{"formula": "orthorhombic Zr2ScN3", "sg": "#71", "case": "(105) face", "xc": "DFT (r2SCAN)", "work function φ [eV]": 2.01}
{"formula": "HfTi2N2", "sg": "Immm", "case": "(011) surface", "xc": "DFT (r2SCAN)", "work function φ [eV]": 3.67}